We ran LAK ΔSCF on r2SCAN geometries on an O atom (neighbours Zn at 2.03 Å (which has 4 O), In at 2.05 Å (4 O), In at 2.10 Å (5 O); 2.81 Å from the defect) at an O vacancy holding one H (charge +1; as H on metal; the missing O was bonded to 3 In and 1 Ga; nearest metals Ga at 1.9 Å, In at 2.3 Å, In at 2.4 Å, In at 2.5 Å and In at 3.0 Å) in a-InGaZnO4 (low density, 5.53 g/cc) (remark: not checked against measurements; a learned potential made the glass; without the cell's charged background, about 0.2 eV higher per unit of positive charge) and found that its core-level O 1s binding-energy shift (relative to its element's mean in the defect-free film) is 0.29 eV.
When an O atom (bonded to 2 Hf at 2.09 to 2.10 Å and 1 Zr at 2.21 Å; 0.3 Å from the defect's centre; 5.5 Å into the orthorhombic Hf0.5Zr0.5O2 from the interface) at an O vacancy (charge +2; 5.7 Å into the orthorhombic Hf0.5Zr0.5O2 from the interface) in a stack of amorphous SiO2 with an orthorhombic Hf0.5Zr0.5O2(100) overlayer is calculated with PBEsol ΔSCF on HSE06 geometries (remark: atoms' shifts narrowly missed their lab check; one small model of the interface; the alloy is an ordered stand-in; atoms move off their sites; the defect has rebonded away from its first site), the core-level O 1s binding-energy shift (relative to the same atom without the defect) is 0.99 eV, the initial-state part of the O 1s shift (relative to the same atom without the defect) is 0.98 eV and the final-state (screening) part of the O 1s shift (relative to the same atom without the defect) is 0.01 eV.
When an O atom (in CO; bonded to C) of reacted Co(CO)3(NO) (split into C2CoNO3 (on Al and Ru) and CO (on Ru)) on bare (110) face of RuAl (surface concentration Γ = 1.00 nm⁻²) is calculated with PBEsol ΔSCF on r2SCAN+rVV10 geometries (remark: not checked against measurements; other products may be lower), the core-level O 1s binding-energy shift (relative to O bonded to C in gaseous Co(CO)3(NO), after adding the adsorbate-free surface's work function) is -3.50 eV.
When an O atom (neighbours In at 2.09 Å (which has 5 O), In at 2.11 Å (5 O), In at 2.15 Å (5 O); 1.93 Å from the defect) at an O vacancy (charge +2; the missing O was bonded to 4 In; nearest metals In at 2.1 Å, In at 2.4 Å, In at 2.5 Å, In at 2.6 Å and Zn at 3.7 Å) in a-InGaZnO (In:Ga:Zn = 5:1:3) is calculated with r2SCAN ΔSCF (remark: not checked against measurements; a learned potential made the glass; without the cell's charged background, about 0.2 eV higher per unit of positive charge), the core-level O 1s binding-energy shift (relative to its element's mean in the defect-free film) is 0.09 eV.
When C on O's site next to a vacancy of O in HfZrO4 in Pc (polar orthorhombic phase, Hf and Zr in alternate (001) planes, charge +2, on the O site with 2 Hf at 2.04 to 2.14 Å and 1 Zr at 2.17 Å and the O site with 2 Zr at 2.03 to 2.16 Å and 1 Hf at 2.13 Å, atom: O with 1 C at 1.57 Å, 1 Hf at 2.13 Å and 2 Zr at 2.14 to 2.21 Å, 1.6 Å from the defect) is calculated with r2SCAN ΔSCF (remark: such values missed their lab check), the core-level O 1s binding-energy shift (relative to the same site in the perfect crystal) is 1.76 eV, the core-level O 1s binding-energy shift (relative to the mean over O's sites in the perfect crystal) is 1.54 eV, the initial-state part of the O 1s shift (relative to the same site in the perfect crystal) is 1.86 eV and the final-state (screening) part of the O 1s shift (relative to the same site in the perfect crystal) is -0.10 eV.
When an O atom (in ClMoO2; bonded to Mo) of the adsorbed product of the step MoO2Cl2 → MoO2Cl* + Cl* on Ru(0001), with a quarter layer of O in hcp hollows (2×2) (coverage 0.99 per nm²) is calculated with PBEsol ΔSCF on r2SCAN+rVV10 geometries (remark: not checked against measurements; the product may have lower forms), the core-level O 1s binding-energy shift (relative to O bonded to Mo in gaseous MoO2Cl2, after adding the adsorbate-free surface's work function) is -3.35 eV.
We ran HSE06 ΔSCF on r2SCAN geometries on a defect pair of fluorine incorporated on the oxygen sublattice and an interstitial hydrogen atom in cubic yttria in Ia-3, no. 206 (charge 0, atom: O with 4 Y at 2.19 to 2.35 Å, 4.6 Å from the defect) (remark: such values missed their lab check) and found that its core-level O 1s binding-energy shift (relative to the perfect crystal) is 0.25 eV.
We ran r2SCAN ΔSCF on HSE06 geometries on an O atom (bonded to 1 Si at 1.60 Å and 2 Hf at 2.09 to 2.23 Å; 0.1 Å into the amorphous HfO2 from the SiO2/HfO2 interface nearest the channel's lower face) in a stack of HfO2/SiO2/Si(001) (remark: atoms' shifts narrowly missed their lab check; one small model of the interface; includes this model's interface dipole) and found that its core-level O 1s binding-energy shift (relative to the mean line inside the amorphous SiO2 on the channel's upper face) is -0.53 eV.